1. La$_2$SiO$_5$ (100)/WSi$_2$ (001) stack: r²SCAN+rVV10 (remark: this method missed its lab check) out-of-plane static dielectric constant of the film 13.4
2. ZrGe$_2$ (010)/Ba$_2$SnO$_4$ (001) stack: r²SCAN+rVV10 (remark: this method failed a lab check: work of separation) ideal work of separation 1.03 J m⁻²
3. amorphous AlPO4 on InGaAs2: r2SCAN meta-GGA (remark: a learned potential made the glass; this method failed its lab check) insulator density 2.137 g cm⁻³, relative permittivity of the insulating film at optical frequencies 2.068
4. CaMoO$_4$ (101)/Ba$_3$Nb$_2$O$_8$ (01-12): r²SCAN+rVV10 with HSE06 band edges E$_v$(CaMoO$_4$) - E$_v$(Ba$_3$Nb$_2$O$_8$) 0.02 eV, E$_c$(CaMoO$_4$) - E$_c$(Ba$_3$Nb$_2$O$_8$) -1.35 eV
5. P6/mmm La10Si8O3(10-10) on P21/c SrNb2O6(101): r²SCAN+rVV10 (remark: this method failed a lab check: work of separation) ideal work of separation 1.27 J m⁻²
6. La$_2$Hf$_2$O$_7$ (110)/Ag (111) stack: r²SCAN+rVV10 (remark: this method missed its lab check) out-of-plane high-frequency dielectric constant of the film 4.33
7. P4/mmm TiAlN2(001) [rock salt (100)] on I4/mmm Ca4Sb2O(001): r²SCAN+rVV10 d$_{min}$ (film–substrate) 2.51 Å, interface dipole potential step ΔV -0.85 eV
8. MgAg on a 3C-SiC (100) substrate: r²SCAN with HSE06 band edges (remark: this method failed its lab check) E$_c$ − E$_F$ at the interface 0.60 eV, E$_F$ − E$_v$ at the interface 1.62 eV
9. a-Si$_2$Y$_2$O$_7$/InGaAs$_2$: dielectric-dependent PBE0 (remark: a learned potential made the glass; this method failed its lab check) calculated E$_g$ (insulator) 7.298 eV
10. cubic CuI (110)/CuAlTe$_2$ (110), fit 2: r²SCAN+rVV10 (remark: this method missed its lab check) E$_v$(CuI) - E$_v$(CuAlTe$_2$) 0.20 eV, E$_c$(CuI) - E$_c$(CuAlTe$_2$) 0.17 eV
11. a-Nb$_{0.7}$B$_{0.3}$O$_{2.2}$/GaN: r²SCAN with hybrid band edges (remark: a learned potential made the glass) valence-band offset ΔE$_v$ (hole barrier) 1.551 eV
12. TaO$_2$ (110)/Pb$_2$O$_3$ (10-2) stack: r²SCAN+rVV10 d$_{min}$ (film–substrate) 1.75 Å, interface dipole potential step ΔV -1.73 eV
13. vertical BiI$_3$/In2Se3-tet heterostructure of monolayers: r²SCAN+rVV10 with HSE06 band edges (remark: this method failed a lab check: barrier for holes) E$_v$(In$_2$Se$_3$-tet) - E$_v$(BiI$_3$) 1.310 eV
14. NbSb$_2$ (20-1) on top of SrHCl (001): r²SCAN+rVV10 with HSE06 band edges (remark: this method failed a lab check: a barrier's change between two metals on one substrate) E$_c$ − E$_F$ at the interface 2.93 eV, E$_F$ − E$_v$ at the interface 2.11 eV
15. LuSi on an AlGaN$_2$ (000-1) substrate: r²SCAN with HSE06 band edges (remark: this method failed its lab check) E$_c$ − E$_F$ at the interface 1.68 eV, E$_F$ − E$_v$ at the interface 2.51 eV
16. Pd$_{13}$Te$_3$ (100)/ScN (100) stack: r²SCAN+rVV10 d$_{min}$ (film–substrate) 2.06 Å, interface dipole potential step ΔV 1.27 eV
17. In0.875Ga0.125P/In0.375Ga0.625As on In0.875Ga0.125P(001): HSE06 with spin–orbit coupling E$_c$(In$_{0.375}$Ga$_{0.625}$As) - E$_c$(In$_{0.875}$Ga$_{0.125}$P) -0.281 eV, E$_v$(In$_{0.875}$Ga$_{0.125}$P) - E$_v$(In$_{0.375}$Ga$_{0.625}$As) -0.450 eV, calculated band gap of In$_{0.875}$Ga$_{0.125}$P 1.446 eV, calculated band gap of In$_{0.375}$Ga$_{0.625}$As 0.714 eV
18. ML MoS$_2$ in contact with Ag (110): r²SCAN+rVV10 with HSE06 band edges (remark: this method failed a lab check: a barrier's change between two contacts, against spectra) E$_c$ − E$_F$ at the interface 0.326 eV, E$_F$ − E$_v$ at the interface 1.752 eV
19. I4/mmm Ba2ZrO4(001) on R-3m CuGaO2(01-12): r²SCAN+rVV10 ideal work of separation 1.02 J m⁻², d$_{min}$ (film–substrate) 1.95 Å, interface dipole potential step ΔV -2.52 eV
20. ScS (100)/SrRuO$_3$ (101) stack: r²SCAN+rVV10 ideal work of separation 3.94 J m⁻², d$_{min}$ (film–substrate) 1.96 Å, V$_{CPD}$ -1.89 eV
21. crystalline CuTc on a-HfO$_2$, interfacial oxygen 2 nm⁻²: r2SCAN meta-GGA (remark: a learned potential made the glass; this method failed its lab check) metal gate effective work function 4.653 eV
22. Pnma Ni2Si(100) on P21 HfZrO4(001) [ferroelectric hafnia (100)]: r²SCAN+rVV10 d$_{min}$ (film–substrate) 1.90 Å, interface dipole potential step ΔV -0.16 eV
23. CrP$_2$ on a β-Ga$_2$O$_3$ (010) substrate: r2SCAN meta-GGA interfacial energy σ 1.84 J m⁻²
24. crystalline Zr$_3$TaC$_4$ on a-HfO$_2$, interfacial oxygen 4.5 nm⁻²: r2SCAN meta-GGA (remark: a learned potential made the glass) vacuum work function of the electrode cleaved from the insulator 4.724 eV